First-principles data

| formula | symmetry | functional | remark | total magnetic moment per atom [Bohr magnetons per atom] |
|---|---|---|---|---|
| Fe2CoPt3Ni2 | Cmmm | r²SCAN | - | 1.39 |
| CaO4VY | Cmcm | r²SCAN | - | 0.00 |
| Ba2CaOsO6 | Fm-3m | revTPSS | not the ground state | 0.20 |
| MoS4V | P-6m2 | PBE | - | 0.12 |